DFT results

Ga-site Ge (site 3 of 5) in Ga<sub>5</sub>PSb<sub>4</sub> [R3m] (20% Ge-doped) was studied in TPSS (remark: doubtful), where its density of states within about 0.4 eV of the Fermi level equals 0.254 states/eV per atom. the Zr<sub>2</sub>Ir(101) surface [I4/mcm] (thickness t = 4.3 Å) was studied in r2SCAN meta-GGA, where its density of states within about 0.2 eV of the Fermi level equals 1.157 states/eV per atom. Within MACE-MPA-0 (machine-learned potential), the CuCrS<sub>2</sub>(11-20) surface [R3m] (thickness t = 5.2 Å) is found to have a surface energy of 0.53 J/m². The (111) face of cubic diamond (C) (12.3 Å thick hydrogen-passivated film) was studied in optB88-vdW (remark: doubtful: it includes the strain energy of another functional's geometry), where its surface energy relative to the bulk and H2 molecules equals -0.645 J/m². Al-site Fe (next to 8 Al and 4 Ta) in TaNbAl<sub>6</sub> [P4/mmm] (substitution level 1/24) was studied in DFT (PBE), where its density of states within about 0.4 eV of the Fermi level equals 0.289 states/eV per atom, its spin polarisation near the Fermi level equals -17.26 %, its net spin moment of the cell equals 3.618 μB and its largest spin moment on one atom equals 2.707 μB. S-site N in Cs<sub>4</sub>SnS<sub>4</sub> [P-43m] (substitution level 1/16) was studied in WC (remark: doubtful: it includes the strain energy of another functional's geometry), where its substitution energy equals 4.08 eV. Within DFT (PBEsol), Te-site Hf in vacancy-ordered double perovskite Cs<sub>2</sub>TeI<sub>6</sub> (substitution level 1/4) is found to have a substitution energy of -3.83 eV. A neutral N interstitial in alpha-Si3N4 [P31c] (28-atom cell, Si-rich) was studied in PET-OMat-S (machine-learned potential), where its formation energy equals 7.05 eV. Ge substituting for Al (5-fold site) in Al2O3 [R3m] (1 in 14) was studied in DFT-LDA (remark: doubtful), where its net spin moment of the cell equals 0.926 μB. the YCN(010) surface [C2/m] (thickness t = 9.3 Å) was studied in HSE06 hybrid DFT, where its electron affinity equals 2.14 eV. the Al<sub>4</sub>P<sub>2</sub>S<sub>3</sub>(11-20) surface [P-6m2] (thickness t = 7.5 Å) was studied in DFT (PBE), where its work function equals 5.53 eV. A 2D form of MgSn<sub>3</sub>O<sub>4</sub> [Pmm2] (2 ML) was studied in SevenNet-l3i5+D3(BJ) (machine-learned potential), where its cleavage energy equals 0.41 J/m². Within MACE-MPA-0 (machine-learned potential), a neutral vacancy on the Al sublattice (next to 10 Al and 2 Ni) in NiAl<sub>3</sub> [Cmmm] (Ni-rich case, periodic cell with 32 atoms) is found to have a formation energy of -0.02 eV. the In<sub>2</sub>GaAs<sub>3</sub>(11-20) surface [P3m1] (thickness t = 10.7 Å) was studied in HSEsol, where its calculated band gap equals 1.23 eV. Within BLYP, a (110) film of SnPtTe4 (about 11 Å thick ({100} on the underlying cubic axes)) is found to have an ionization potential of 4.54 eV. the CsCl-type TaW(110) surface (thickness t = 11.5 Å) was studied in DFT (PBE), where its work function equals 4.75 eV.